Relaxed structures from a DFT study of one N2 molecule in amorphous HfAl2O5

They can include metastable forms, forms that only their symmetry keeps from distorting, and reference structures, such as a clean host or a free molecule. Many lattices were held, and may come from another functional. Learned potentials proposed many of the starting structures, and made any amorphous part.

A cell of the film with one added N2 (28 Al, 14 Hf, 2 N and 70 O atoms), relaxed in r2SCAN+rVV10:
114
Lattice="10.7325 -0.2375 -0.228 -0.2311 10.6139 0.0199 -0.227 0.023 10.953" pbc="T T T"
O 9.713 0.202 0.001
Al 9.169 7.319 -0.034
Hf 3.74 6.618 0.098
Hf 8.944 2.133 0.52
Al 5.497 3.452 0.51
O 4.504 4.867 0.498
O 5.628 9.798 0.5
O -0.148 8.702 0.56
Hf 0.396 5.269 0.749
O 1.919 6.469 0.776
Al 6.247 8.165 0.864
O 8.007 8.363 0.965
Al 4.658 0.299 1.089
O 0.406 2.563 1.137
O 7.146 3.656 1.11
Al 7.805 5.292 1.115
O 2.794 10.096 1.168
O 4.823 2.051 1.372
O 9.46 6.007 1.351
O 4.757 7.516 1.645
Hf 9.5 9.671 1.666
O 8.416 0.625 2.042
O 6.901 6.465 2.26
O 0.751 0.149 2.391
O 9.159 3.02 2.511
Al 1.15 1.838 2.553
O 1.048 4.638 2.675
O 4.785 0.118 2.968
Hf 2.376 10.082 3.147
O 2.767 1.608 3.167
Al 8.034 1.808 3.223
Al 4.563 2.09 3.258
Al 5.15 6.798 3.274
O 4.252 3.986 3.412
O 9.129 8.663 3.41
Al 10.484 3.692 3.497
N 8.034 4.728 3.478
Al 2.666 4.896 3.533
Al 7.771 7.543 3.495
O 6.4 1.986 3.745
N 7.003 4.35 3.685
O 3.394 6.492 3.653
O 6.179 8.324 3.743
O 1.309 8.524 3.699
O 0.353 2.313 4.028
Al 5.182 9.666 4.253
O 3.588 9.058 4.574
O 8.579 1.373 4.828
Al 5.325 4.135 4.935
O 5.628 5.952 4.914
O 8.578 6.739 4.853
Al 2.547 7.597 4.88
Al 10.288 1.065 4.955
O 1.974 4.171 4.997
O 1.053 6.551 4.957
O 9.995 4.215 5.114
Hf -0.243 8.227 5.094
O 0.249 10.445 5.123
O 4.586 2.318 5.202
O 5.883 10.3 5.757
Hf 6.715 1.694 5.909
O 6.955 3.771 5.903
Al 0.743 5.247 6.067
Hf 8.496 5.212 6.191
Hf 2.91 3.03 6.345
O 3.448 6.986 6.42
O 4.41 4.411 6.536
O 1.493 8.641 6.453
O 9.638 8.835 6.539
Al 5.055 6.261 6.648
O -0.049 1.738 6.835
O 10.358 6.17 6.755
O 2.509 1.23 7.07
O 6.202 7.636 7.188
Al 5.79 9.316 7.223
Hf 0.646 10.424 7.182
O 8.15 1.146 7.446
O 1.466 4.332 7.375
O 5.639 2.107 7.604
Al 9.505 2.265 7.659
O 9.009 3.919 7.818
O 8.168 6.195 7.969
O 4.258 9.156 7.991
Hf 9.843 7.616 8.142
Hf 2.652 7.981 8.062
Al 5.112 3.789 8.234
O 5.678 5.482 8.233
O 3.344 3.141 8.548
O 2.072 10.06 8.608
O 10.304 9.827 8.711
O 6.329 10.162 8.72
Al 3.014 1.152 8.831
Al 2.242 4.549 8.907
Al 6.69 6.877 8.89
O 3.001 6.107 9.062
Hf 8.624 -0.106 9.177
Al 5.991 1.433 9.219
O 0.932 7.945 9.152
O 9.961 1.835 9.265
Al 8.74 4.976 9.28
O 8.256 8.31 9.343
Al 4.769 9.412 9.743
O 4.455 0.637 9.782
O 5.626 3.128 9.793
O 9.968 6.181 9.835
O 5.561 7.703 10.091
O 1.819 1.191 10.172
O 7.442 1.36 10.171
O 1.193 4.102 10.222
O 3.145 8.562 10.197
Al 0.661 2.426 10.411
O 7.492 5.964 10.376
Hf 1.255 9.575 10.463
O 9.184 3.939 10.656

A cell of the film with one added N2 (28 Al, 14 Hf, 2 N and 70 O atoms), relaxed in r2SCAN+rVV10:
114
Lattice="10.4811 0.2632 -0.0373 0.2635 10.5905 -0.1359 -0.0382 -0.1349 10.8374" pbc="T T T"
Hf 4.693 6.872 -0.003
O 6.549 5.892 0.051
Hf 4.429 10.201 0.06
O 3.812 1.811 0.299
O 8.043 1.85 0.431
O 8.655 7.133 0.398
O 5.789 8.605 0.407
O 8.693 9.962 0.678
O 5.508 3.478 0.799
O 2.573 3.958 0.847
O 3.285 8.454 0.779
Al 9.657 8.473 0.94
Al 1.744 5.528 1.13
N 1.363 10.561 1.204
Hf 1.966 2.041 1.348
O 5.907 0.295 1.357
O 10.33 2.549 1.407
N 0.77 9.658 1.444
O 0.132 5.224 1.48
Al 7.573 6.293 1.469
O 7.97 4.562 1.692
Al 9.723 4.136 1.851
O 4.452 6.316 1.972
O 3.359 0.514 2.096
Al 6.284 9.132 2.069
Hf 5.085 1.914 2.218
Hf 8.253 0.819 2.306
O 7.134 7.586 2.548
Al 3.376 7.823 2.458
O 2.078 6.512 2.633
O 9.803 8.365 2.824
O 6.97 2.321 3.045
O 4.758 8.89 3.017
Al 4.662 5.101 3.244
O 7.472 9.981 3.17
O 9.84 0.603 3.338
O 3.944 3.403 3.277
O 1.62 1.888 3.383
O 2.314 8.973 3.387
O 9.384 3.767 3.518
Al 3.737 10.286 3.54
Al 7.617 3.891 3.618
O 6.321 5.109 3.786
Al 8.232 8.254 3.792
O 4.96 0.791 4.049
Al 0.697 8.484 3.951
Al 1.856 5.842 4.259
Al 2.557 2.975 4.422
O 1.271 4.226 4.425
Al 0.703 0.693 4.498
O 3.618 5.622 4.617
O 8.541 6.686 4.661
O 2.589 0.453 5.077
Al 10.07 3.822 5.124
O 0.846 7.038 5.094
O 7.857 9.162 5.299
O 0.519 9.669 5.268
Hf 6.405 0.298 5.41
O 8.002 4.138 5.439
Al 7.027 5.796 5.54
O 0.056 1.893 5.614
O 7.916 1.516 5.784
O 5.95 7.212 5.896
Al 9.682 6.634 6.048
O 3.123 3.288 6.12
Al 4.088 4.794 6.147
O 5.777 4.579 6.36
O 5.281 9.723 6.434
Al 3.594 10.373 6.372
O 10.302 5.022 6.452
O 2.911 8.76 6.534
O 5.567 1.693 6.786
Al 1.126 8.628 6.774
O 9.895 8.161 7.001
Hf 9.524 1.07 7.145
Hf 7.029 3.137 7.069
O 8.084 6.45 7.068
Hf 7.596 8.486 7.139
O 3.541 6.004 7.239
Hf 4.59 7.749 7.233
O 8.972 2.922 7.634
O 7.934 10.471 7.571
O 0.839 10.115 7.733
Al 2.564 2.825 7.785
O 3.133 0.86 7.867
O 0.931 2.112 8.012
Hf 10.305 4.27 8.396
O 1.471 7.47 8.355
Al 4.975 1.385 8.455
O 1.832 4.374 8.507
O 6.219 7.61 8.505
O 7.232 4.559 8.741
O 4.008 2.837 8.848
Al 1.582 0.55 8.912
Al 2.732 5.884 8.854
Al 10.227 7.85 8.851
O 9.776 6.13 8.993
O 6.621 2.084 9.113
O 8.505 8.51 9.081
O 3.783 7.628 9.2
O 9.296 0.882 9.303
Hf 7.738 6.472 9.31
O 5.613 10.521 9.315
Hf 7.796 10.654 9.69
O 4.191 5.087 9.801
O 2.649 9.897 9.796
Al 2.142 8.148 10.056
O 9.313 3.683 10.16
O 1.104 1.515 10.355
Al 3.973 3.46 10.538
Hf 7.171 3.533 10.508
O 0.349 8.16 10.491
Al 9.797 2.022 10.569
O 2.211 6.326 10.585

A cell of the film with one added N2 (28 Al, 14 Hf, 2 N and 70 O atoms), relaxed in r2SCAN+rVV10:
114
Lattice="10.4811 0.2632 -0.0373 0.2635 10.5905 -0.1359 -0.0382 -0.1349 10.8374" pbc="T T T"
O 6.597 5.896 0.017
Hf 4.752 6.868 0.061
Hf 4.436 10.169 0.059
O 3.809 1.802 0.299
O 8.712 7.132 0.384
O 5.844 8.6 0.378
O 8.034 1.901 0.472
O 5.537 3.477 0.747
O 2.378 3.862 0.723
O 8.742 10.099 0.661
O 3.317 8.375 0.771
Al 9.618 8.571 0.82
Al 1.691 5.468 1.03
O 5.896 0.262 1.299
Al 7.595 6.318 1.449
Hf 1.991 1.978 1.485
O 10.262 2.322 1.552
O 7.967 4.588 1.694
Al 9.653 3.987 1.766
O 0.16 5.146 1.886
O 3.288 0.464 2.049
O 4.472 6.298 2.012
Al 6.309 9.184 2.054
Hf 5.148 1.885 2.184
Hf 8.507 0.867 2.341
O 2.058 6.481 2.467
O 7.126 7.617 2.504
Al 3.324 7.799 2.493
O 9.759 8.456 2.615
O 3.865 3.328 2.919
O 7.045 2.262 3.017
O 4.76 8.907 2.967
O 7.569 10.052 3.131
Al 4.673 4.981 3.169
O 2.221 9.072 3.212
O 10.186 0.346 3.354
O 1.729 2.051 3.54
O 9.358 3.622 3.493
Al 0.753 5.861 3.474
Al 3.73 10.272 3.493
Al 7.617 3.846 3.64
Al 8.261 8.206 3.735
O 6.306 5.013 3.785
Al 0.527 8.902 3.796
O 5.002 0.778 3.985
Al 2.588 3.462 4.37
O 1.064 4.41 4.39
Al 0.93 0.788 4.625
O 3.69 5.001 4.601
O 8.423 6.594 4.58
O 0.31 7.131 4.614
N 3.179 7.298 4.65
O 2.703 0.321 5.107
Al 10.022 3.832 5.149
O 7.917 9.114 5.248
Hf 6.476 0.297 5.323
O 8.024 4.12 5.444
O 0.657 9.739 5.415
Al 6.981 5.778 5.534
N 2.435 7.257 5.484
O 7.97 1.516 5.738
O 0.095 1.924 5.69
O 5.868 7.16 5.892
Al 9.642 6.717 5.966
O 3.018 3.225 6.166
Al 4.128 4.641 6.246
O 5.454 9.698 6.428
Al 3.796 10.459 6.427
O 5.839 4.543 6.471
O 10.224 5.079 6.481
O 5.585 1.667 6.768
Al 1.226 8.724 6.898
O 3.039 8.977 6.919
O 8.068 6.561 7.032
O 9.998 8.173 6.981
Hf 7.09 3.083 7.067
Hf 7.524 8.572 7.125
Hf 9.581 1.044 7.186
O 3.618 5.918 7.303
Hf 4.588 7.701 7.317
O 7.976 10.521 7.546
O 9.017 2.907 7.669
Al 2.525 2.806 7.826
O 3.154 0.927 7.907
O 0.792 10.113 7.91
O 0.928 2.088 8.247
Hf 10.276 4.327 8.416
O 1.505 7.513 8.375
Al 4.979 1.447 8.469
O 1.791 4.387 8.483
O 6.22 7.644 8.522
O 4.028 2.917 8.835
O 7.455 4.568 8.764
Al 10.259 7.934 8.834
Al 2.709 5.878 8.887
Al 1.628 0.509 9.017
O 9.802 6.199 9.015
O 6.627 2.137 9.107
O 8.511 8.564 9.066
O 9.234 0.953 9.312
Hf 7.776 6.518 9.277
O 3.779 7.502 9.262
O 5.626 10.56 9.296
O 2.765 9.823 9.75
Hf 7.5 0.124 9.834
O 4.085 5.088 9.959
Al 2.141 8.139 10.102
O 9.507 3.703 10.415
Hf 7.206 3.556 10.53
O 1.946 6.3 10.505
O 0.367 8.358 10.503
O 1.088 1.174 10.607
Al 9.847 1.933 10.627
Al 3.938 3.423 10.56

A cell of the film with one added N2 (28 Al, 14 Hf, 2 N and 70 O atoms), relaxed in r2SCAN+rVV10:
114
Lattice="10.4811 0.2632 -0.0373 0.2635 10.5905 -0.1359 -0.0382 -0.1349 10.8374" pbc="T T T"
O 6.645 5.875 0.045
Hf 4.82 6.857 -0.015
Hf 4.422 10.162 0.081
O 3.786 1.785 0.329
O 8.73 7.161 0.325
O 5.875 8.613 0.328
O 8.001 1.863 0.402
O 8.757 10.045 0.606
O 3.356 8.354 0.717
O 5.511 3.463 0.792
O 2.466 3.852 0.848
Al 9.687 8.539 0.86
Al 1.681 5.471 1.117
O 5.889 0.275 1.325
Hf 1.925 1.916 1.376
O 10.238 2.452 1.448
Al 7.715 6.283 1.437
O 10.586 5.428 1.584
O 7.995 4.547 1.726
Al 9.713 4.058 1.933
O 4.529 6.265 1.939
O 3.275 0.418 2.046
Al 6.389 9.156 1.996
Hf 5.144 1.894 2.203
Hf 8.474 0.868 2.261
Al 3.473 7.749 2.392
O 7.205 7.584 2.457
O 2.145 6.449 2.578
O 9.936 8.343 2.641
O 4.86 8.861 2.912
O 7.026 2.291 3.003
O 7.674 9.99 3.015
O 10.136 0.433 3.194
Al 4.675 5.071 3.243
O 2.442 8.921 3.229
O 3.995 3.363 3.29
O 1.663 1.886 3.386
Al 3.8 10.203 3.477
O 9.368 3.621 3.581
Al 7.606 3.859 3.668
Al 8.25 8.281 3.708
O 6.322 5.101 3.796
Al 0.842 8.433 3.774
O 5.025 0.732 3.981
Al 1.84 5.788 4.192
Al 2.601 2.953 4.426
O 1.276 4.171 4.408
Al 0.873 0.626 4.489
O 3.596 5.575 4.599
O 8.527 6.761 4.635
N 9.186 9.635 4.796
O 2.756 0.471 5.03
O 0.813 6.984 4.96
O 1.025 9.552 5.148
Al 10.13 3.793 5.151
O 7.199 9.001 5.153
Hf 6.273 0.377 5.519
O 7.979 4.218 5.453
Al 6.989 5.812 5.514
N 9.412 10.418 5.545
O 0.139 1.832 5.624
O 7.781 1.667 5.816
Al 9.69 6.669 5.997
O 5.797 7.103 5.958
O 3.07 3.267 6.147
Al 4.03 4.78 6.152
O 5.717 4.557 6.348
O 10.316 5.056 6.431
Al 3.581 10.364 6.398
O 2.942 8.75 6.581
O 5.247 9.733 6.601
Al 1.165 8.635 6.747
O 5.438 1.745 6.806
O 9.915 8.2 6.921
O 8.051 6.519 7.034
Hf 6.978 3.192 7.083
Hf 7.392 8.489 7.08
Hf 9.544 1.229 7.262
O 3.459 5.941 7.273
Hf 4.496 7.688 7.296
O 7.799 10.468 7.492
O 8.963 3.083 7.587
O 0.803 10.138 7.691
Al 2.509 2.785 7.815
O 3.045 0.887 7.858
O 0.855 2.099 8.188
O 1.452 7.549 8.339
Hf 10.285 4.365 8.421
Al 4.931 1.412 8.484
O 1.805 4.344 8.519
O 6.176 7.613 8.541
O 7.252 4.609 8.742
Al 10.221 7.986 8.809
O 3.941 2.83 8.896
Al 2.714 5.828 8.922
O 9.791 6.232 8.949
Al 1.569 0.458 8.953
O 8.479 8.579 9.026
O 6.593 2.142 9.073
O 3.744 7.471 9.231
O 9.196 0.921 9.266
Hf 7.771 6.523 9.277
O 5.595 10.568 9.337
O 2.755 9.809 9.711
Hf 7.73 10.634 9.663
O 4.128 5.056 9.922
Al 2.133 8.111 10.067
O 9.354 3.668 10.17
O 0.999 1.142 10.52
Hf 7.177 3.553 10.505
O 1.98 6.275 10.541
O 0.379 8.365 10.481
Al 9.757 1.973 10.574
Al 3.931 3.414 10.594

A cell of the film with one added N2 (28 Al, 14 Hf, 2 N and 70 O atoms), relaxed in r2SCAN+rVV10:
114
Lattice="10.4811 0.2632 -0.0373 0.2635 10.5905 -0.1359 -0.0382 -0.1349 10.8374" pbc="T T T"
O 6.699 5.917 0.053
Hf 4.501 10.226 0.098
O 3.768 1.819 0.328
O 8.806 7.207 0.341
O 5.952 8.736 0.385
O 8.112 1.944 0.667
Al 9.892 8.589 0.655
O 8.586 9.828 0.706
O 5.508 3.525 0.79
O 2.388 3.86 0.81
O 3.463 8.378 0.782
O 6.023 0.466 1.109
Al 1.698 5.522 1.155
Hf 1.995 1.925 1.466
Al 7.704 6.465 1.474
O 10.307 2.59 1.628
Al 7.081 9.458 1.682
O 8.022 4.751 1.907
O 0.206 5.284 1.919
O 4.771 6.396 1.861
O 0.565 8.266 1.944
O 3.478 0.398 2.12
Al 9.746 4.201 2.085
Hf 5.212 1.933 2.257
Al 3.617 7.785 2.465
O 7.185 7.786 2.486
O 2.541 6.246 2.627
Hf 8.819 1.353 2.97
O 7.733 10.492 3.042
O 6.933 2.54 3.145
O 3.948 3.411 3.094
Al 4.471 5.15 3.11
O 0.095 0.125 3.234
N 9.359 7.762 3.401
O 5.005 8.652 3.395
O 2.642 8.992 3.361
O 1.835 2.014 3.507
Al 0.894 8.923 3.561
Al 3.997 10.179 3.599
O 9.267 3.589 3.712
Al 7.478 4.122 3.744
O 6.041 5.184 3.893
O 5.127 0.763 4.002
N 9.354 8.721 3.982
Al 1.846 5.97 4.243
Al 6.447 7.771 4.151
Al 2.659 3.289 4.396
O 1.196 4.356 4.446
Al 1.147 0.754 4.641
O 3.51 5.29 4.693
O 7.981 6.457 4.73
O 1.128 7.374 4.907
O 8.551 1.282 5.035
O 2.884 0.374 5.127
O 7.199 9.054 5.144
Hf 6.755 0.455 5.195
Al 10.267 3.816 5.167
O 0.721 9.869 5.343
O 7.552 4.015 5.556
O 0.375 1.967 5.703
Al 6.651 5.655 5.725
O 5.552 7.113 5.68
Al 9.148 6.608 6.106
O 3.026 3.185 6.183
Al 3.945 4.683 6.321
O 9.972 5.062 6.388
Al 1.11 8.44 6.485
Al 3.695 10.305 6.494
O 2.909 8.757 6.593
O 9.695 8.181 6.724
O 5.754 1.698 6.808
O 5.583 4.675 6.822
O 5.294 9.57 6.84
Hf 9.699 0.949 7.016
O 8.055 10.616 7.021
O 7.676 6.634 7.131
Hf 7.233 8.774 7.178
Hf 6.974 3.248 7.347
O 3.312 5.914 7.295
Hf 4.364 7.619 7.335
O 8.944 2.811 7.473
O 0.722 9.898 7.829
O 3.117 0.856 7.915
Al 2.436 2.704 7.862
O 1.297 7.27 7.997
O 0.843 1.924 8.267
Al 4.942 1.419 8.449
Hf 10.092 4.282 8.419
O 1.616 4.293 8.491
Al 10.191 8.083 8.547
O 5.964 7.495 8.689
O 3.961 2.889 8.848
O 7.521 4.595 8.848
O 9.694 6.261 8.813
Al 2.365 5.941 8.85
O 8.359 8.683 8.937
Al 1.448 0.348 9.067
O 3.507 7.523 9.228
O 6.572 2.219 9.277
Hf 7.764 6.624 9.311
O 5.687 10.576 9.281
O 9.115 0.91 9.362
O 2.774 9.837 9.826
O 3.968 5.154 10.012
Hf 7.43 0.23 10.141
O 0.342 8.524 10.116
O 9.441 3.659 10.269
Al 2.103 8.181 10.296
Al 3.905 3.464 10.583
O 1.742 6.362 10.555
O 0.958 1.051 10.698
Al 9.769 1.949 10.713
Hf 7.233 3.607 10.674
Hf 4.83 6.82 10.683

A cell of the film (28 Al, 14 Hf and 70 O atoms), relaxed in r2SCAN+rVV10:
112
Lattice="10.4811 0.2632 -0.0373 0.2635 10.5905 -0.1359 -0.0382 -0.1349 10.8374" pbc="T T T"
O 6.577 5.911 0.049
Hf 4.707 6.876 0.004
Hf 4.421 10.195 0.043
O 3.787 1.816 0.293
O 8.012 1.847 0.448
O 8.657 7.18 0.363
O 5.841 8.613 0.382
O 8.687 10.023 0.718
O 5.505 3.492 0.774
O 2.52 3.904 0.819
O 3.323 8.454 0.755
Al 9.686 8.521 0.858
Al 1.746 5.52 1.16
O 5.851 0.327 1.277
Hf 1.93 1.992 1.372
O 10.237 2.44 1.482
O 0.148 5.146 1.486
Al 7.62 6.357 1.473
O 7.974 4.613 1.729
Al 9.709 4.094 1.867
O 3.233 0.478 2.036
O 4.516 6.361 1.986
Al 6.369 9.243 2.027
Hf 5.099 1.94 2.198
Hf 8.43 0.86 2.33
Al 3.37 7.852 2.445
O 10.108 8.312 2.504
O 7.103 7.633 2.576
O 2.163 6.464 2.655
O 6.999 2.34 2.989
O 4.808 8.938 2.996
O 10.21 0.384 3.186
O 3.956 3.467 3.238
O 7.44 10.241 3.159
Al 4.656 5.151 3.266
O 2.321 9.019 3.331
O 1.658 1.996 3.426
O 9.371 3.696 3.541
Al 3.713 10.299 3.492
Al 7.606 3.894 3.624
Al 0.537 8.997 3.607
O 6.304 5.085 3.849
O 4.899 0.862 3.997
Al 1.826 5.978 4.322
Al 7.333 7.758 4.3
Al 2.56 3.162 4.38
O 1.225 4.34 4.452
Al 0.832 0.772 4.551
O 3.617 5.614 4.667
O 8.513 6.525 4.707
O 2.597 0.412 5.071
Al 10.075 3.842 5.143
Hf 6.397 0.325 5.308
O 0.872 7.052 5.337
O 7.763 9.154 5.264
O 0.5 9.732 5.264
O 7.982 4.045 5.476
O 0.087 1.919 5.646
O 6.074 7.208 5.612
O 7.953 1.462 5.741
Al 7.073 5.636 5.709
O 3.1 3.284 6.112
Al 9.72 6.659 6.059
Al 4.099 4.756 6.179
O 5.282 9.684 6.358
Al 3.596 10.345 6.362
O 5.787 4.572 6.496
O 10.231 5.003 6.499
O 2.932 8.724 6.535
Al 1.11 8.551 6.624
O 5.573 1.673 6.768
O 9.832 8.215 7.033
Hf 9.552 1.01 7.147
Hf 7.059 3.05 7.117
O 8.078 6.469 7.099
O 3.578 5.992 7.247
Hf 4.599 7.727 7.182
Hf 7.659 8.581 7.189
O 7.927 10.527 7.572
O 8.992 2.863 7.661
O 0.859 10.059 7.705
O 3.125 0.86 7.834
Al 2.538 2.809 7.789
O 0.934 2.083 8.165
Al 4.944 1.382 8.434
Hf 10.277 4.275 8.437
O 1.478 7.426 8.36
O 6.242 7.634 8.385
O 1.81 4.382 8.484
O 3.99 2.842 8.833
O 7.335 4.558 8.763
Al 1.574 0.481 8.93
Al 2.705 5.904 8.851
Al 10.256 7.915 8.863
O 9.789 6.17 9.02
O 6.597 2.111 9.126
O 8.502 8.56 9.128
O 3.825 7.6 9.156
O 9.26 0.846 9.302
Hf 7.758 6.499 9.304
O 5.61 10.521 9.274
O 2.736 9.85 9.71
O 4.168 5.087 9.827
Hf 7.484 0.096 9.872
Al 2.152 8.163 10.061
O 9.362 3.626 10.217
O 1.038 1.202 10.518
Al 3.952 3.449 10.534
Hf 7.186 3.556 10.533
O 0.388 8.342 10.471
Al 9.778 1.932 10.599
O 2.192 6.339 10.606

A cell of the film with one added N2 (28 Al, 14 Hf, 2 N and 70 O atoms), relaxed in r2SCAN+rVV10:
114
Lattice="10.9359 -0.1394 -0.2525 -0.1407 10.7246 0.3074 -0.2555 0.3071 10.7412" pbc="T T T"
Al 6.662 1.035 -0.009
O 7.49 10.29 0.143
O 10.378 3.673 0.172
O 2.938 8.75 0.238
O 5.849 6.664 0.331
O 8.664 7.764 0.316
O 5.251 9.058 0.292
O 9.997 10.029 0.416
Hf 8.23 3.892 0.543
Hf 10.731 8.038 0.533
O 8.108 1.829 0.612
Al 4.215 7.573 0.571
Hf 0.892 0.525 0.747
O 5.209 0.81 0.927
Al 3.931 10.145 0.88
Al 8.937 0.235 0.99
Al 3.342 3.271 1.45
O 1.247 6.857 1.358
O 1.865 2.162 1.461
O 2.071 4.562 1.559
O 7.584 5.481 1.75
O 10.471 1.151 1.831
O 4.872 4.69 1.822
Al 8.309 7.081 1.866
O 0.988 9.46 1.937
Al 5.915 6.281 2.238
Hf 0.292 3.365 2.296
O 9.194 3.497 2.337
O 4.386 7.298 2.356
Al 4.748 0.869 2.648
O 9.877 7.17 2.553
O 6.989 7.859 2.673
O 3.437 10.247 2.686
Al 1.888 6.036 2.789
O 4.139 2.504 2.859
O 8.478 10.37 2.925
O 0.435 5.156 3.369
Al 1.972 9.373 3.352
O 6.059 0.336 3.631
Al 5.019 3.985 3.624
O 2.158 7.654 3.685
O 6.594 3.094 3.836
Al 8.337 3.376 3.815
O 3.22 5.321 3.802
Al 10.102 5.97 3.837
Hf 10.218 0.521 3.911
O 5.847 5.745 4.072
O 0.247 2.58 4.197
Hf 7.411 9.232 4.237
Hf 4.034 7.285 4.409
O 8.697 4.979 4.472
O 1.106 10.367 4.518
O 8.593 1.772 4.556
Al 6.822 1.455 4.765
O 8.228 7.482 5.04
Al 7.333 5.971 5.113
O 5.655 8.395 5.056
O 9.266 9.625 5.137
O 4.326 3.622 5.317
Al 3.019 4.75 5.453
O -0.147 6.808 5.545
O 2.439 1.839 5.788
Al 0.9 2.658 5.845
O 3.216 8.748 5.794
Al 9.832 8.125 5.879
O 1.39 4.456 5.971
O 0.017 0.962 6.122
O 3.482 6.253 6.171
O 6.933 10.532 6.154
O 4.18 0.335 6.308
Al 4.165 2.133 6.312
O 6.12 2.089 6.339
Hf 1.888 10.466 6.484
Hf 5.138 9.44 6.744
Al 0.46 5.71 6.809
O 7.081 5.677 6.823
O 0.372 9.046 6.992
Al 2.992 7.593 7.31
O 9.986 4.981 7.434
O 9.449 7.482 7.511
Hf 7.161 1.01 7.628
O 0.521 2.843 7.621
O 4.779 7.667 7.77
Al -0.187 1.196 7.896
O 8.999 1.849 7.924
O 1.442 6.765 7.944
O 3.794 2.714 7.988
Al 5.862 6.308 7.978
O 1.588 0.578 8.086
Al 8.503 6.054 8.077
O 2.783 9.185 8.151
N 9.456 10.178 8.362
Al 0.124 8.008 8.488
O 6.148 9.951 8.495
O 4.984 5.085 8.829
N 8.639 9.528 8.755
Hf 10.063 3.533 8.869
O 7.166 7.106 8.867
O 6.053 1.887 9.087
Hf 2.125 2.476 9.12
Al 5.007 3.346 9.22
O 8.354 4.666 9.283
O 1.159 4.23 9.493
Al 2.036 9.943 9.542
O 0.112 1.764 9.739
O 0.417 9.264 9.759
O -0.299 6.952 9.965
Hf 6.672 8.72 10.118
O 2.557 0.718 10.346
O 3.571 3.464 10.447
Hf 1.358 5.926 10.522
O 3.283 6.411 10.475
O 6.054 3.933 10.682
Al 4.819 5.332 10.705

A cell of the film with one added N2 (28 Al, 14 Hf, 2 N and 70 O atoms), relaxed in r2SCAN+rVV10:
114
Lattice="10.9359 -0.1394 -0.2525 -0.1407 10.7246 0.3074 -0.2555 0.3071 10.7412" pbc="T T T"
Al 6.715 0.94 -0.014
O 7.566 10.203 0.129
O 10.403 3.713 0.228
O 5.217 9.011 0.214
O 5.888 6.617 0.342
O 8.744 7.688 0.3
O 2.883 8.621 0.288
O 10.128 10.074 0.345
Hf 8.261 3.826 0.549
O 8.13 1.764 0.648
Al 4.262 7.519 0.572
Hf 10.698 8.16 0.795
Al 3.918 10.086 0.849
Al 9.02 0.22 0.949
Hf 1.007 0.585 0.859
O 5.237 0.72 0.893
O 1.037 6.725 1.1
Al 3.402 3.321 1.44
O 2.136 4.616 1.456
O 1.944 2.196 1.561
O 7.59 5.402 1.722
O 4.904 4.637 1.802
O 10.507 1.158 1.86
Al 8.32 6.989 1.853
O 0.963 9.493 2.112
Al 5.918 6.216 2.233
Hf 0.358 3.386 2.328
O 9.246 3.465 2.339
O 4.381 7.22 2.334
Al 4.782 0.836 2.612
Al 1.903 5.998 2.636
O 9.877 7.184 2.594
O 6.994 7.78 2.631
O 3.443 10.22 2.669
O 4.186 2.47 2.839
O 8.55 10.249 2.828
O 0.466 5.188 3.346
Al 2.04 9.36 3.47
O 6.1 0.293 3.583
O 2.153 7.593 3.557
Al 8.285 3.355 3.74
Al 4.995 3.929 3.663
O 3.2 5.231 3.787
Hf 10.258 0.522 3.925
O 6.57 3.063 3.91
Al 10.127 5.949 3.862
O 5.811 5.702 4.07
O 0.388 2.568 4.208
Hf 7.444 9.227 4.18
O 8.612 5.045 4.289
O 8.573 1.688 4.389
Hf 4.015 7.206 4.396
O 1.177 10.386 4.603
Al 6.832 1.37 4.792
O 8.23 7.476 5.005
O 5.646 8.332 4.992
O 9.331 9.571 5.034
Al 7.299 6.001 5.073
O 4.298 3.524 5.354
Al 2.991 4.681 5.46
O -0.178 6.726 5.636
Al 9.795 8.067 5.843
O 3.173 8.675 5.756
Al 0.849 2.654 5.949
N 9.541 3.487 6.002
O 2.395 1.803 6.072
O 1.381 4.448 6.086
O 3.496 6.198 6.14
O 6.993 10.398 6.074
O 4.172 0.245 6.177
O -0.093 1.044 6.161
O 6.205 1.872 6.414
Al 4.237 2.033 6.377
N 8.537 3.498 6.488
Hf 1.86 10.454 6.57
Hf 5.204 9.401 6.682
O 7.124 5.724 6.807
O 0.3 9.046 6.95
Al 0.592 5.803 6.967
Al 3.033 7.577 7.308
O 9.242 7.629 7.538
Hf 7.439 0.76 7.715
O 4.806 7.63 7.721
Al 10.541 0.999 7.76
O 0.514 2.779 7.764
O 10.213 5.283 7.831
Al 5.862 6.258 7.97
O 3.873 2.556 8.057
Al 8.488 6.11 8.131
O 1.712 6.624 8.099
O 1.289 0.331 8.228
Al 10.227 8.931 8.157
O 2.785 9.177 8.162
O 9.22 10.35 8.221
O 8.997 2.009 8.257
O 6.279 9.779 8.459
O 5.053 4.979 8.813
O 7.125 7.049 8.93
Hf 10.146 3.572 9.009
O 6.179 1.756 9.076
Hf 2.138 2.417 9.136
Al 5.098 3.21 9.224
O 8.382 4.722 9.338
O 1.299 4.257 9.558
Al 1.889 9.709 9.578
O 0.31 8.711 9.817
O 0.211 1.879 9.944
Hf 6.691 8.666 10.138
Hf 1.515 6.088 10.192
O 2.529 0.599 10.344
O 3.626 3.37 10.449
O 3.397 6.347 10.451
O 6.098 3.838 10.684
Al 4.912 5.245 10.683
